Calculated properties

When orthorhombic Al$_8$Au$_5$Y$_2$Si$_2$ [Cmmm, No. 65] is calculated with r2SCAN meta-GGA, the real relative permittivity (n² − k²) at 633 nm is -5.0 and the ε″(633 nm) is 9.4. We ran r2SCAN meta-GGA on monoclinic RhCr$_2$NaO$_8$ [C2/m, No. 12] and found that its electron effective mass along the a axis is 0.86 m_e, its b-axis electron effective mass is 0.99 m_e and its out-of-plane (⊥ ab) electron effective mass m* is 5.2 m_e.